HSE06 predicts that the (010) surface of ZnSe (Pmmn) (6.1 Å film) has a surface energy γ of 0.22 J m⁻². As measured, ZnSe (F-43m) has a surface energy of 0.6 J/m² ((110) face, fracture energy, fracture experiments).

LDA predicts that the (110) face of Mg<sub>2</sub>Ga<sub>2</sub>Al<sub>3</sub> (C2/m, No. 12) (11.2 Å film) (remark: doubtful: it includes the strain energy of another functional's geometry) has a surface energy γ of 1.01 J m⁻².

TM gives the (100) face of Sc<sub>2</sub>Se<sub>2</sub>Te (Immm, No. 71) (7.8 Å film) (remark: doubtful: it includes the strain energy of another functional's geometry) a surface energy γ of 0.88 J m⁻².

PBEsol gives the (110) face of Ba<sub>2</sub>SrSeO<sub>6</sub> (Fm-3m, No. 225) (11.8 Å film) a surface energy γ of 1.08 J m⁻².

PBEsol gives the (11-20) face of InSnBi (P3m1, No. 156) (8.5 Å film) a surface energy γ of 0.40 J m⁻².

PBEsol gives the (100) face of TaCu (P4/nmm, No. 129) (11.1 Å film) a surface energy γ of 2.55 J m⁻².

PBEsol predicts that the (110) face of Ti<sub>4</sub>Co<sub>5</sub>Cu (P4/mmm, No. 123) (8.4 Å film) has a surface energy γ of 2.09 J m⁻².

PBEsol predicts that the (001) surface of Sr3SeTe2 (Immm) (6.9 Å film) has a surface energy γ of 0.64 J m⁻².

r2SCAN+D3(BJ) predicts that the (110) surface of Ti3CuZn2 (P4/mmm) (3.9 Å film) has a surface energy γ of 2.19 J m⁻².

PET-OMat-S (machine-learned potential) predicts that the (101) surface of Zr4NbGa3 (I4/mcm) (9.4 Å film) has a surface energy γ of 1.67 J m⁻².

PBEsol gives the (110) face of Ca<sub>2</sub>Sn<sub>2</sub>AsP (P4mm, No. 99) (5.9 Å film) a surface energy γ of 0.48 J m⁻².

MACE-MPA-0 (machine-learned potential) gives the (110) face of Co<sub>4</sub>PtNi (Pmm2, No. 25) (6.2 Å film) a surface energy γ of 1.94 J m⁻².